Simulation summary

At the HSE06 hybrid DFT level, CsMg4Bi3 (P4/mmm) shows a theoretical maximum gap around the Fermi energy of 1.161 eV and a theoretical E_gap (HOMO-LUMO) of 1.161 eV.
According to HSE06 hybrid DFT, a Sb-for-Cd substitution in stannite CdCu2SnTe4 (1 in 5) has a theoretical maximum gap around the Fermi energy of 0.963 eV and a theoretical E_gap (HOMO-LUMO) of 0.000 eV.
According to HSE06 hybrid DFT, tetragonal gadolinium molybdate (Gd2Mo3O12) (No. 113) has a theoretical maximum gap around the Fermi energy of 5.150 eV, a theoretical E_gap (HOMO-LUMO) of 5.150 eV and a largest local magnetic moment (spin contribution) of 6.933 μB.
According to r2SCAN meta-GGA, Ag substituting for Pb in PbTi3O7 (P21/m) (1 in 4) has a theoretical maximum gap around the Fermi energy of 1.797 eV and a theoretical E_gap (HOMO-LUMO) of 0.131 eV.
According to WC, a S-for-F substitution (4-fold site) in tetragonal F6KMnRb2 (No. 87) (1 in 18) (remark: doubtful) has a theoretical maximum gap around the Fermi energy of 0.836 eV.
According to SG4, a Cs-for-Ra substitution in tetragonal Al2RaTe4 (No. 97) (1 in 4) has a theoretical maximum gap around the Fermi energy of 1.484 eV and a theoretical E_gap (HOMO-LUMO) of 0.000 eV.
At the AM05 level, a neutral native Br interstitial in hexagonal cesium magnesium bromide (CsMgBr3) (No. 194) (30-atom cell) shows a theoretical maximum gap around the Fermi energy of 2.704 eV and a theoretical E_gap (HOMO-LUMO) of 0.497 eV.
At the HSE06 hybrid DFT level, the neutral Ac vacancy in monoclinic AcK2LaS4 (No. 10) (32-atom cell) shows a theoretical maximum gap around the Fermi energy of 2.742 eV, a theoretical E_gap (HOMO-LUMO) of 0.350 eV, a total spin magnetic moment of the cell of 3 μB and a largest local magnetic moment (spin contribution) of 0.499 μB.
According to HSE06 hybrid DFT, the neutral Zn vacancy (site 1 of 4) in trigonal Mg4S5Se3Zn4 (No. 156) (48-atom cell) has a theoretical maximum gap around the Fermi energy of 2.374 eV, a theoretical E_gap (HOMO-LUMO) of 0.060 eV, a total spin magnetic moment of the cell of 2 μB and a largest local magnetic moment (spin contribution) of 0.327 μB.
According to DFT (PBEsol), neutral Li in an interstitial position in trigonal AgF6SnTl (No. 149) (27-atom cell) has a theoretical maximum gap around the Fermi energy of 1.976 eV and a theoretical E_gap (HOMO-LUMO) of 0.090 eV.
At the HSE06 hybrid DFT level, Ir substituting for Pd in Mg2PdO4 (Cmmm) (1 in 4) (remark: doubtful) shows a theoretical maximum gap around the Fermi energy of 1.656 eV and a theoretical E_gap (HOMO-LUMO) of 1.656 eV.
According to r2SCAN0, a neutral Ga-on-In antisite (next to 2 As and 2 Sb) in In2Ga3AsSb4 (Imm2) (30-atom cell) has a theoretical maximum gap around the Fermi energy of 1.068 eV and a theoretical E_gap (HOMO-LUMO) of 1.068 eV.
At the HSE06 hybrid DFT level, a Mg-for-Co substitution in rhombohedral Ca3CoO6Sc (No. 167) (1 in 4) (remark: doubtful) shows a theoretical maximum gap around the Fermi energy of 1.912 eV.
Experiment gives undoped ZnS (6H, P63mc) a band gap of 3.84 eV. According to DFT-LDA, a Rh-for-Zn substitution (site 2 of 3) in 6H-zinc sulfide (1 in 18) (remark: doubtful) has a theoretical maximum gap around the Fermi energy of 0.318 eV.
At the DFT (PBEsol) level, a two-dimensional crystal of Ga5InSe3Te3 shows a theoretical maximum gap around the Fermi energy of 1.545 eV and a theoretical E_gap (HOMO-LUMO) of 1.545 eV.
As measured, AgInS2 (I-42d) has a band gap of 1.9 eV (chalcopyrite, 298 K, low-temperature form). At the DFT (PBEsol) level, chalcopyrite AgInS2 (I-42d) shows a theoretical maximum gap around the Fermi energy of 0.256 eV and a theoretical E_gap (HOMO-LUMO) of 0.256 eV.
According to r2SCAN+D3(BJ)-ATM, a Sb-for-Si substitution in orthorhombic bismuth metasilicate (No. 36) (1 in 4) has a theoretical maximum gap around the Fermi energy of 1.792 eV and a theoretical E_gap (HOMO-LUMO) of 0.625 eV.
At the HSE06 hybrid DFT level, a Tc-for-Re substitution in orthorhombic Cs3O4Re (No. 44) (1 in 4) shows a theoretical maximum gap around the Fermi energy of 2.192 eV and a theoretical E_gap (HOMO-LUMO) of 2.192 eV.
According to HSE06 hybrid DFT, Lu substituting for La in La3ZnAlS7 (P63) (1 in 12) (remark: doubtful: the cell isn't fully relaxed) has a theoretical maximum gap around the Fermi energy of 3.382 eV and a theoretical E_gap (HOMO-LUMO) of 3.382 eV.
According to HSE06 hybrid DFT, the neutral Cu vacancy in monoclinic CuKMgS2 (No. 13) (40-atom cell) has a theoretical maximum gap around the Fermi energy of 1.974 eV, a theoretical E_gap (HOMO-LUMO) of 1.657 eV, a total spin magnetic moment of the cell of 1 μB and a largest local magnetic moment (spin contribution) of 0.289 μB.
At the DFT-LDA level, a Sb-for-Te substitution (site 1 of 3) in a sheet of SeTe3W2 (1 in 18) shows a theoretical maximum gap around the Fermi energy of 0.987 eV and a theoretical E_gap (HOMO-LUMO) of 0.000 eV.
According to HSE06 hybrid DFT, a Cl-for-O substitution (next to 2 Al, 1 Fe and 1 Mg) in orthorhombic AlFeMgO4 (No. 74) (1 in 16) (remark: doubtful: the run may have ended in a false, metastable or unconverged electronic or spin state) has a theoretical maximum gap around the Fermi energy of 1.692 eV and a theoretical E_gap (HOMO-LUMO) of 0.194 eV.
At the DFT-LDA level, a neutral Ba vacancy in BaSn2Te3 (Pmc21) (24-atom cell) shows a theoretical maximum gap around the Fermi energy of 0.325 eV and a theoretical E_gap (HOMO-LUMO) of 0.000 eV.
According to r2SCAN meta-GGA, Si substituting for Ga (site 3 of 6) in Ga6AlP6As (R3m) (1 in 18) has a theoretical maximum gap around the Fermi energy of 1.398 eV and a theoretical E_gap (HOMO-LUMO) of 0.000 eV.